We ran r²SCAN on bismuth on the copper site in 3R delafossite YCuO2 (1 out of 13) (remark: doubtful: two programs disagree under PBEsol) and found that its largest on-site spin moment is 0.262 μ_B.
When Na5PuO6 (C2/m) is calculated with LDA+U, the largest on-site spin moment is 1.330 μ_B.
We ran r²SCAN on a monoclinic Ba3IrO6(010) slab (C2/m) (6.0-Å-thick slab) (remark: not the ground state) and found that its largest on-site spin moment is 1.234 μ_B.
We ran WC on the (11-20) surface of CuCrS2 (R3m) (6.9 Å film) and found that its largest on-site spin moment is 2.974 μ_B.
We ran LDA on orthorhombic Cs2Mn3Te4 (Ibam) (remark: not the ground state) and found that its largest on-site spin moment is 4.645 μ_B.
We ran GGA-PBEsol on arsenic on the tin site in rhombohedral Ca4ZnSn2 (R-3m) (1 out of 8) and found that its largest on-site spin moment is 0.032 μ_B.
We ran r²SCAN on molybdenum on the silicon site in tetragonal Ba3SiO5 (I4/mcm) (1 out of 4) (remark: doubtful: differences from other cells or methods may come from unequal k-meshes, smearings or other settings) and found that its largest on-site spin moment is 0.964 μ_B.
When a rhombohedral PrAlH6(11-20) slab (R-3m) (9.4-Å-thick slab) is calculated with r²SCAN, the largest on-site spin moment is 1.843 μ_B.
When a neutral missing zinc atom (6-fold site) in rhombohedral MgZn2WO6 (R3) (40 atoms/cell) is calculated with GGA-PBEsol, the largest on-site spin moment is 0.164 μ_B.
We ran AM05 on monoclinic Cd2MnSbO6 (C2/m) (remark: not the ground state) and found that its largest on-site spin moment is 3.606 μ_B.
When a trigonal BaIrPtO6(11-20) slab (P312) (10.6-Å-thick slab) is calculated with optB88-vdW, the largest on-site spin moment is 0.722 μ_B.
When V2Te3 (R-3c) is calculated with HSE, the largest on-site spin moment is 2.298 μ_B.
We ran PBEsol+SOC on Nd2O2S (P-3m1) and found that its largest on-site spin moment is 2.778 μ_B and its largest absolute orbital contribution to an atom's magnetic moment is 2.074 μ_B.
We ran HSE on a rhombohedral NiF3(11-20) slab (R-3) (9.6-Å-thick slab) and found that its largest on-site spin moment is 0.947 μ_B.
We ran r²SCAN+D4 on a neutral B-on-S antisite (site 2 of 4) in CaB2S4 (Cc) (42-atom cell) (remark: doubtful: the result may have an error that comes from the set-up or the analysis) and found that its largest on-site spin moment is 0.232 μ_B.
When a (11-20)-oriented slab of RbCrVCl6 (thickness ~9 Å, I replacing the outermost Cl atoms) is calculated with SOGGA, the largest on-site spin moment is 3.592 μ_B.